Computed values

CH3C overlayer on δ-Ni2Si(100) with Ni termination (Miller indices for b < a < c) (lateral cell area: 1.05 nm²) was studied in r2SCAN+rVV10//rev-vdW-DF2 (remark: not checked against measurements), where its mean energy of formation per adsorbate from CH4(g) and H2(g) at 1.0 per nm² equals 2.04 eV, its mean energy of formation per adsorbate from CH4(g) and H2(g) at 1.9 per nm² equals 2.10 eV, its mean energy of formation per adsorbate from CH4(g) and H2(g) at 2.9 per nm² equals 2.33 eV and its mean energy of formation per adsorbate from CH4(g) and H2(g) at 9.6 per nm² equals 2.74 eV. the N(CH3)2 adlayer on the Si-terminated ZrSi2(021) surface (c < a < b) (lateral cell area: 0.92 nm²) was studied in RPBE//rev-vdW-DF2 (remark: not checked against measurements), where its integral formation energy per adsorbate at 1.1 nm⁻² coverage, vs. CH4(g), NH3(g) and H2(g) equals 1.70 eV, its integral formation energy per adsorbate at 2.2 nm⁻² coverage, vs. CH4(g), NH3(g) and H2(g) equals 2.09 eV, its integral formation energy per adsorbate at 3.3 nm⁻² coverage, vs. CH4(g), NH3(g) and H2(g) equals 2.19 eV, its integral formation energy per adsorbate at 4.4 nm⁻² coverage, vs. CH4(g), NH3(g) and H2(g) equals 2.39 eV and its integral formation energy per adsorbate at 5.5 nm⁻² coverage, vs. CH4(g), NH3(g) and H2(g) equals 2.77 eV. an adlayer of dmap on Al/Ni-terminated NiAl(110) (0.94 nm² cell, dmap: 1-dimethylamino-2-propoxide) was studied in rev-vdW-DF2 (remark: not checked against measurements; the surface itself rearranges; a forced packing, past saturation), where its average formation energy per adsorbate at a coverage of 5.3 nm⁻², relative to gas-phase CH4, H2O, NH3 and H2 equals 4.40 eV. Within optB88-vdW//rev-vdW-DF2, atomic Ti adlayer on Si-terminated C54-TiSi2(111) (lateral cell area: 1.36 nm²) (remark: not checked against measurements; the surface itself rearranges; at best metastable in rev-vdW-DF2; the program warned about an electronic state; may be far too high, as forms that rebuild the surface were set aside) is found to have an E_form per adsorbate (mean, 7.3 nm⁻², μ_Ti = bulk Ti) of -0.18 eV and an E_form per adsorbate (mean, 22.0 nm⁻², μ_Ti = bulk Ti) of 0.19 eV. SiCl adlayer/HfSi(210) (Si-terminated, b < c < a) (lateral cell area: 1.07 nm²) was studied in r2SCAN+rVV10//rev-vdW-DF2 (remark: not checked against measurements), where its integral formation energy per adsorbate at 0.9 nm⁻² coverage, vs. SiH4(g), HCl(g) and H2(g) equals -1.24 eV, its integral formation energy per adsorbate at 3.7 nm⁻² coverage, vs. SiH4(g), HCl(g) and H2(g) equals -1.37 eV, its integral formation energy per adsorbate at 4.7 nm⁻² coverage, vs. SiH4(g), HCl(g) and H2(g) equals -1.33 eV, its integral formation energy per adsorbate at 6.5 nm⁻² coverage, vs. SiH4(g), HCl(g) and H2(g) equals -1.30 eV, its integral formation energy per adsorbate at 9.4 nm⁻² coverage, vs. SiH4(g), HCl(g) and H2(g) equals -1.08 eV and its integral formation energy per adsorbate at 11.2 nm⁻² coverage, vs. SiH4(g), HCl(g) and H2(g) equals -0.85 eV. Within rev-vdW-DF2, O-adsorbed RhSi(011) (MnP-type, Si-terminated, axes b < a < c) (lateral cell area: 1.58 nm²) (remark: not checked against measurements; the surface itself rearranges; may be far too high, as forms that rebuild the surface were set aside) is found to have an adsorbate formation energy averaged over the layer, 8.8 nm⁻², with the chemical potential set by O2(g) of -2.61 eV, an adsorbate formation energy averaged over the layer, 10.1 nm⁻², with the chemical potential set by O2(g) of -2.57 eV and an adsorbate formation energy averaged over the layer, 13.9 nm⁻², with the chemical potential set by O2(g) of -2.51 eV. Within rev-vdW-DF2, an adlayer of WCp on W(110) (lateral cell area: 1.78 nm²) (remark: not checked against measurements) is found to have an adsorbate formation energy averaged over the layer, 5.1 nm⁻², with chemical potentials set by W(s), CH4(g) and H2(g) of 5.35 eV. Within r2SCAN+rVV10//rev-vdW-DF2, CH3O overlayer on Mo(110) (lateral cell area: 1.12 nm²) is found to have an integral formation energy per adsorbate at 11.6 nm⁻² coverage, vs. CH4(g), H2O(g) and H2(g) of 0.23 eV and an integral formation energy per adsorbate at 12.5 nm⁻² coverage, vs. CH4(g), H2O(g) and H2(g) of 0.42 eV.